Task: estimate the HSE06+SOC result for ordered Bi$_{2}$Se$_{2.5}$S$_{0.5}$ (C2/m).
Answer: Seebeck coefficient S of the undoped material at 300 K along the principal axis of lowest conductivity -13 μV K⁻¹, Seebeck coefficient S of the undoped material at 600 K along the principal axis of lowest conductivity 42 μV K⁻¹ and Seebeck coefficient S of the undoped material at 900 K along the principal axis of lowest conductivity 84 μV K⁻¹

Task: estimate the HSE06+SOC result for OsSbSe (P21/c).
Answer: Seebeck coefficient S of the undoped material in its most conductive direction at 900 K 287 μV K⁻¹, zero-doping Seebeck coefficient at 900 K in the second most conductive principal direction 35 μV K⁻¹ and Seebeck coefficient S of the undoped material at 900 K along the principal axis of lowest conductivity 58 μV K⁻¹

Task: estimate the HSE06+SOC result for Sr$_{4}$SbNTe (Cmcm).
Answer: thermoelectric power of the undoped crystal parallel to the a axis at 600 K -288 μV K⁻¹, thermoelectric power of the undoped crystal parallel to the a axis at 900 K -191 μV K⁻¹, undoped b-axis Seebeck coefficient at 600 K -44 μV K⁻¹, undoped b-axis Seebeck coefficient at 900 K -108 μV K⁻¹, undoped c-axis Seebeck coefficient at 600 K -224 μV K⁻¹ and undoped c-axis Seebeck coefficient at 900 K -169 μV K⁻¹

Task: estimate the HSE06+SOC result for Zr$_{3}$Ni$_{4}$Bi$_{2}$Sb$_{2}$ (I-42m).
Answer: thermoelectric power of the undoped crystal parallel to the a axis at 300 K 332 μV K⁻¹, thermoelectric power of the undoped crystal parallel to the a axis at 600 K 175 μV K⁻¹, thermoelectric power of the undoped crystal parallel to the a axis at 900 K 79 μV K⁻¹, undoped c-axis Seebeck coefficient at 300 K -1088 μV K⁻¹, undoped c-axis Seebeck coefficient at 600 K -659 μV K⁻¹ and undoped c-axis Seebeck coefficient at 900 K -455 μV K⁻¹